crystal & case & theory & remark & result \\
\hline
dissociative (e,2e) reaction of gas-phase Si$_{2}$H$_{6}$ leading to neutral Si$_{2}$H$_{5}$ and the H⁺ ion & - & PBE0-D3(BJ)//ωB97X-D3(BJ) & not checked against measurements & 0 K thermochemical limit for the reaction 17.22 eV \\
non-crystalline Al$_{2}$O$_{3}$ with 7.2 surface OH groups per square nanometer & bis(ethylbenzene)molybdenum adsorbed, surface cell area 2.22 nm² & HSE06-D3(BJ)//r2SCAN+rVV10 & not checked against measurements; one patch of a glass that a learned potential made; the slab has a lower form & E$_{ads}$ of the molecule (negative = bound) -1.27 eV \\